{"formula": "CuO", "sg": "P42/mmc", "case": "+1% (001) biaxial strain", "xc": "LDA", "DOS near EF (about ±0.2 eV) [states/eV per atom]": 0.550, "Fermi-surface average of vF [10⁵ m/s]": 3.025, "strain energy [meV atom⁻¹]": 1.123, "mean in-plane stress σ∥ (positive = tensile) [GPa]": 2.093}
{"formula": "ordered NbS1.5Se0.5", "sg": "Pm", "xc": "PBE+D3(BJ)", "E_form [eV/atom]": -1.1}
{"formula": "ordered AgGa0.5In0.5Te2", "sg": "I-4", "xc": "LDA", "E_form [eV/atom]": -0.2}
{"formula": "AlB2N3", "sg": "Cmc21", "case": "under 16 GPa pressure", "xc": "r²SCAN", "longest Al–X distance (X = first-shell neighbor) [Å]": 1.835, "relative volume change [%]": -4.867}
{"formula": "FeNi2", "sg": "I4/mmm", "case": "+2.4% (001) biaxial strain", "xc": "SevenNet-0 (machine-learned potential)", "strain energy [meV atom⁻¹]": 3.682, "mean in-plane stress σ∥ (positive = tensile) [GPa]": 1.997}
{"formula": "ZrMoN2", "sg": "P-3m1", "case": "+1% biaxial strain in the (11-20) plane", "xc": "PBE", "DOS near EF (about ±0.2 eV) [states/eV per atom]": 0.319, "strain energy [meV atom⁻¹]": 4.061, "mean in-plane stress σ∥ (positive = tensile) [GPa]": 5.951}
{"formula": "AlO4Ta", "sg": "Cmmm", "case": "shear strain of +5.4% between the [100] and [001] directions", "xc": "PBE", "remark": "without LO-TO splitting", "highest Γ-point phonon frequency [cm⁻¹]": 824}
{"formula": "Mg2NiOF4", "sg": "Cmc21", "xc": "PBE+U", "average volume per atom [Å³ per atom]": 12}